Calculated properties

optB86b-vdW run on anti-aligned PtS2 bilayer in the AbC AcB registry, out-of-plane pressure of 8 GPa, stacking labeled bottom to top, anions in uppercase (remark: not checked against measurements) finished: valence-band maximum (VBM) vs. vacuum above the slab = -5.598 eV, CBM vs. vacuum (top surface) = -4.797 eV
optB88-vdW//rev-vdW-DF2 run on the reaction 2 Co(acac)2(g) + 9 Al(N(CH3)2)3(g) → Co2Al9(s) + 4 CH3CHCH2(g) + 19 CH3NCH2(g) + 4 C2H4(g) + 8 HCN(g) + 8 CO(g) + 47/2 H2(g), acac: acetylacetonate (remark: this method missed its lab check, putting depositions too far uphill) finished: reaction energy from total electronic energies = 56.78 eV, free energy of reaction, ΔG_r, at 200 °C and a partial pressure of 1 bar for each gas = 9.41 eV, free energy of reaction, ΔG_r, at 300 °C and a partial pressure of 1 bar for each gas = 1.20 eV, free energy of reaction, ΔG_r, at 400 °C and a partial pressure of 1 bar for each gas = -7.05 eV
r2SCAN+rVV10 run on AlN(10-10), with one NH2 on each top Al and one H on each top N, reaction N-AlCl2* + NH3 → N-AlCl(NH2)* + HCl (co-reactant's ligand exchange; following N-H* + AlCl3 → N-AlCl2* + HCl; the grafted Al is bonded to one N and two NH2 of the surface), 0.93 nm² cell finished: r(Al-N), bond formed, in the product geometry = 1.85 Å
RPBE on rescaled r2SCAN geometries run on tetragonal RuO2 (P42/mnm), V_Ru–H complex (remark: not checked against measurements; run without spin, though r2SCAN would give the crystal moments; it has a very soft mode at the vacancy, so its vibrations are rough) finished: log10 of the vacancy-to-host-atom ratio at which half of the hydrogen is trapped at 100 °C = -15.3, log10 of the vacancy-to-host-atom ratio at which half of the hydrogen is trapped at 400 °C = -8.9, log10 of the vacancy-to-host-atom ratio at which half of the hydrogen is trapped at 800 °C = -6.0
HSE06 (partly with r2SCAN force constants) + T-matrix and Boltzmann transport run on diamond-cubic Ge (Fd-3m), Li on Ge's site, charge -1, 2 unpaired electrons, no free-carrier scattering (remark: the same calculation in r2SCAN missed its lab check on dopants that give free carriers; leaves out scattering by the defect's spin or reorientation; rough, as it's largely extrapolated to long waves; rough, as its electronic state depends on the k-points; rough, as an atom is too loosely held to be harmonic) finished: phonon heat conductivity for 1 × 10²¹ defects per cubic centimeter at 300 K = 7.86 W m-1 K-1
PBE0-D3(BJ) on r2SCAN+rVV10 geometries run on amorphous Si40O70 cell representing SiOₓ at x = 1.75, reaction Si-O + HF → Si-F + H-O of one molecule with one Si-O bond, lowest-lying among such bonds considered (remark: barely checked against measurements; the glass is a bond-switching model; probably about 0.2 eV too low, to judge by coupled cluster on molecules) finished: barrier height ΔE‡ relative to the infinitely separated molecule and glass = 0.31 eV
harmonic transition-state theory on rev-vdW-DF2 run on elementary step NH3* → NH2* + H* on Br-covered Mo(110) with 3.6 preadsorbed Br atoms per nm², slab cell with a surface area of 1.12 nm² (remark: this method missed its lab check on clean surfaces' barriers; any barrier to entering the layer is left out) finished: log₁₀ of the reaction probability per gas-surface collision at 300 °C, without blocking by the layer = -0.1
LAK + Boltzmann transport with a constant mean free path run on A15 OsMo3 (Pm-3n), r2SCAN lattice parameters and atomic positions (remark: the same calculation in r2SCAN missed its lab check; the mean Hall coefficient's sign depends on the scattering that is assumed) finished: ordinary R_H (295 K, B → 0) = 0.225 ×10⁻¹⁰ m³/C
r2SCAN run on excess Mo atom in non-crystalline TiO2, q = +5, average of the lowest-energy sites of the cells (remark: a learned potential made the glass) finished: Mo Bader charge = 2.58 e, M_tot = 1 μ_B
harmonic transition-state theory on rev-vdW-DF2 run on reaction tmeda* → CH3N(CH3)CH2CHN(CH3)CH3* + H* on Ni-terminated δ-Ni2Si(100) (axes b < a < c), tmeda: tetramethylethylenediamine (remark: this method missed its lab check on barriers) finished: 200 °C forward rate constant, log10(k/s⁻¹) = 2.7, 300 °C forward rate constant, log10(k/s⁻¹) = 4.7, 400 °C forward rate constant, log10(k/s⁻¹) = 6.0, log10 of the backward rate constant in site⁻¹ s⁻¹ at 300 °C and unit coverages = 6.3, log10 of the reactive sticking probability at 300 °C = 0.0
ωB97M-V//ωB97X-D3(BJ) run on gaseous RhF2(NH2)⁻, anion of: amidodifluororhodium finished: GS spin multiplicity = 2
ωB97M-V/SMD//B3LYP-D4 run on first transition state in the aqueous cleavage of the Si-C bond of Si(CH2SiH3)F2-CH2SiH3 (a cluster model of SiC or SiCO) by HF2⁻, 3 further explicit waters, etchant at 1 mol/L, associative path; at this point: Si-F forms finished: WBI(Si–C_leaving) = 0.82, IAO partial charge of the central Si = 1.79 e, net atomic charge of the leaving C from IAO population analysis = -1.10 e, Wiberg bond order of the Si–F bond being formed = 0.17
r2SCAN+rVV10 run on CO2 adsorbed on the clean Rh(111) surface, adsorbed as the whole molecule, 1.01 per square nanometre finished: Bader charge on the adsorbate (net, positive for electron loss) = -0.50 e, work function change upon adsorption = 0.53 eV
r2SCAN with HSE06 band edges run on orthorhombic HfO2 (Pca21), Sc_Hf defect (remark: this method missed its lab check) finished: max. stable charge state q = 1 e, lowest thermodynamically stable charge state = -1 e
r2SCAN+rVV10//rev-vdW-DF2 run on CHCHCHCC(ads) on CoSi2(111) with Si termination and a precoverage of 16.1 Si/nm², slab cell with a surface area of 1.12 nm² (remark: the same calculation in rev-vdW-DF2 missed its lab check on clean surfaces) finished: formation energy (reference species: CH4(g), H2(g)) = 8.02 eV, coverage-induced change in adsorption energy from the clean surface (positive if weaker) = 0.68 eV
transition-state theory on r2SCAN+rVV10 run on bond-switching model of amorphous SiO2 at normal density, reaction Si-O + H2O → Si-OH + H-O of one molecule with one Si-O bond, one typical bond, r = 1.62 Å, θ(Si–O–Si) = 157°, nearest neighbors of attacked Si: 4 O, of leaving O: 2 Si (remark: not checked against measurements; the glass is a bond-switching model; rough, as the saddle's unstable mode wasn't resolved; no tunnelling or back reaction) finished: log10 of the pre-exponential factor in s⁻¹ at 25 °C, including the zero-point contribution = 12.4, log₁₀ k (k in s⁻¹, from the reactant complex, 400 °C) = -3.1, base-10 logarithm of the per-bond reaction rate in s⁻¹ under equilibrium with the gas phase (p = 1 bar, T = 400 °C) = -7.5, log10 of the pre-exponential factor in s⁻¹ at 400 °C, including the zero-point contribution = 11.8, log₁₀ k (k in s⁻¹, from the reactant complex, 900 °C) = 3.0, base-10 logarithm of the per-bond reaction rate in s⁻¹ under equilibrium with the gas phase (p = 1 bar, T = 900 °C) = -2.2
PBE0-D3(BJ) run on gas-phase reaction BiCl2(hmds) → BiCl2 + hmds, hmds: bis(trimethylsilyl)amido (remark: not checked against measurements) finished: bond dissociation enthalpy, ΔH_298 = 257.4 kJ mol⁻¹, reaction entropy ΔS_r (298 K, 1 bar) = 217 J/(mol K)
ωB97X-D3(BJ) run on gaseous TaEt⁺, quartet, rearranged, cation of: ethyltantalum finished: ZPE = 1.712 eV, harmonic frequency of the softest vibrational mode = 196 1/cm, maximum harmonic wavenumber ν̃_max = 3203 1/cm
LC-ωPBE-D3(BJ)/SMD//B3LYP-D4 run on aqueous Ge-H bond breaking on germanium (GeH(GeH3)2-H cluster) with HF as the etching species, no further explicit waters, etchant at 1 mol/L, direct path with no adduct (remark: this method missed its lab check) finished: ΔG(separated reactants → reactant complex) at 25 °C = 23.3 kJ mol⁻¹, free energy change at 25 °C from the separate reactants to the transition state for Ge-F bond making, Ge-H bond breaking and H transfer = 176.6 kJ mol⁻¹, relative free energy of the product complex (PC) at 25 °C, with the sum of the isolated reactants set to zero = -10.1 kJ mol⁻¹
optB88-vdW//rev-vdW-DF2 run on the reaction CH2NH2* → CH2* + NH2* on W(110) (remark: the same calculation in rev-vdW-DF2 missed its lab check) finished: E_TS − E_IS, with the adsorbed reactant as initial state = 0.77 eV
rev-vdW-DF2//r2SCAN+rVV10 run on mono-H-terminated Si(100)-(2×1) (one H bonded to each dimer atom), etch step Cl2(g) → Cl (held as an anion, near the surface but with no covalent bond to it) + Cl (on a further Si and a further Si), with the surface's Si-Si parted (the first reaction of Cl2 near the Si-Si back bond of (*Si)2SiCl2; once the site has reacted with 1 HCl), 1.18 nm² slab cell (remark: r2SCAN+rVV10 missed its lab check on barriers; a lower path may exist; another bond may react more easily) finished: ΔE‡ relative to the adsorbed state = 0.31 eV, saddle-point energy relative to the separated reactants = 0.02 eV, E_b,rev = 1.30 eV, overall activation energy, taken as the largest climb from any state to a later one = 0.31 eV
optB88-vdW//rev-vdW-DF2 run on the reaction Nb(CH3)2Cl* → Nb(CH3)Cl* + CH3* on Si-terminated NbSi2(10-12) (remark: this method puts whole depositions too far uphill; the surface itself rearranges) finished: surface reaction energy ΔE, each adsorbate in its own cell = -0.65 eV
DD-RSH-CAM run on zinc-blende AlAs (F-43m), K on Al's site (remark: not converged with the cell's size) finished: PL FWHM (300 K, electron capture, initial charge 0) = 0.41 eV
ωB97M-V//r2SCAN+rVV10 run on amorphous Ta2O5 with 4.7 OH/nm², reaction C6H6N* + H2 → aniline + H* at a full inhibitor layer of aniline (bound by aniline + OH* → C6H6N* + H2O; 3.9 per nm²), in-plane cell area 1.27 nm² (remark: r2SCAN+rVV10 missed its lab check on layers' densities and losses; one patch of a glass that a learned potential made; the slab has a lower form) finished: ΔE‡ (from the adsorbed state) = 1.55 eV, ΔE‡ relative to the separated reactants = 1.42 eV, adsorbed-product state energy with respect to the isolated reactants = 0.77 eV, overall reaction energy, separated reactants to separated products = 1.70 eV, desorption energy of the gaseous by-product = 0.93 eV
ωB97M-V//ωB97X-D3(BJ) run on dissociation of PbBr3⁻ into PbBr2 and Br⁻ in the gas phase (remark: not checked against measurements) finished: dissociation energy at 0 K = 2.13 eV
LDA run on polar orthorhombic (Pca21) ZrO2 with Sc on 12.5% of the cation sites and F on 6.25% of the anion sites, stress-free, one quasi-random Zr28Sc4O60F4 cell, uniform polarization reversal with the polar and spacer layers swapping roles (remark: the same calculation in r2SCAN+rVV10 missed its lab check; real films switch at far lower fields) finished: intrinsic switching field from the maximum slope of the energy path, forward = 11.9 MV/cm, intrinsic E_c from the steepest slope of the path (backward) = 6.0 MV/cm
r2SCAN run on Sc/Ta-codoped ZrO2 in the antipolar Pbca phase, 6.25 cation% Sc and 6.25 cation% Ta, fully relaxed Zr28Sc2Ta2O64 supercell, one special quasi-random structure (remark: not checked against measurements) finished: energy relative to the polar orthorhombic Pca2_1 phase = -8.8 meV per formula unit
r2SCAN run on P21/c monoclinic phase of ZrO2 with Ti dopants occupying 18.8% of cation sites, fully relaxed Zr26Ti6O64 supercell, one special quasi-random structure (remark: not checked against measurements) finished: smallest pseudocubic lattice constant = 5.100 Å, middle pseudocubic lattice parameter = 5.155 Å, largest of the three pseudocubic cell lengths = 5.316 Å
optB88-vdW//r2SCAN+rVV10 run on hydroxylated m-ZrO2(-111) with 4.5 bridging OH/nm², reaction [C4H9S]* + Hf(NMe2)4 → NMe2* + [C4H9S]Hf(NMe2)3 (Hf(NMe2)4 = tetrakis(dimethylamido)hafnium) at a full inhibitor layer of butanethiol (bound by BuSH + OH* → C4H9S* + H2O; 3.0 per nm²), in-plane cell area 1.33 nm² (remark: not checked against measurements) finished: overall reaction energy, separated reactants to separated products = 0.79 eV
harmonic transition-state theory on rev-vdW-DF2 run on reaction Ru(C2H5)Cp(CO)2* → RuCp(CO)2* + C2H5* on Ru(0001) precovered with 10.1 H per nm², slab cell with a surface area of 1.59 nm² (remark: this method missed its lab check on clean surfaces' barriers; the search may have missed a lower arrangement of the layer; may be too fast, as any rise to the separated fragments isn't counted) finished: 200 °C forward rate constant, log10(k/s⁻¹) = 8.1, 300 °C forward rate constant, log10(k/s⁻¹) = 9.0, 400 °C forward rate constant, log10(k/s⁻¹) = 9.6, log₁₀ of the reaction probability per gas-surface collision at 300 °C, without blocking by the layer = 0.0
PBE0-D3(BJ) on r2SCAN+rVV10 geometries run on B- and P-doped silica glass with B:P:Si = 3:2:14 (simulated as Si28B6P4O75), reaction B-O + HF → B-F + H-O of one molecule with one B-O bond, at a single typical bond 1.35 Å long, where the attacked boron has 3 B–O bonds and the leaving oxygen has 1 O–B and 1 O–Si bonds 142° apart (remark: barely checked against measurements; the glass is a bond-switching model; probably about 0.2 eV too low, to judge by coupled cluster on molecules; the highest of 2 saddles) finished: barrier height ΔE‡ relative to the infinitely separated molecule and glass = 0.91 eV, ΔE‡ relative to the molecule's lowest minimum beside the bond = 1.27 eV
LAK on r2SCAN geometries run on amorphous InGaZnO4, O atom (bonded to 2 In, 1 Ga and 1 Zn; 3.52 Å from the defect) at an O vacancy holding two H (charge +2; as one H on metal and a hydroxyl; the missing O was bonded to 2 Ga and 1 Zn; nearest metals Ga at 2.0 Å, Zn at 2.1 Å, Ga at 2.5 Å, Ga at 3.1 Å and In at 3.4 Å) (remark: such values missed their lab check; a learned potential made the glass) finished: ¹⁷O C_Q = 2.34 MHz